tetragonal Li2BeSnSe4 (space group I-4, No. 82) by SG4 -> directional harmonic mean hole mass ⟨1/m_h*⟩⁻¹ 0.507 m0
WAs2 (space group C2/m), +1.2% biaxial strain in the (100) plane by DFT-r2SCAN -> mean atomic volume 17 Å3/atom
monoclinic Cd4GeSiO8 (space group P2/m, No. 10), biaxial ε_∥ = +0.8%, (010) plane by DFT-r2SCAN -> mean atomic volume 11 Å3/atom
C2H6Mg (space group P21/c) by MS1 -> directional harmonic mean hole mass ⟨1/m_h*⟩⁻¹ 2.732 m0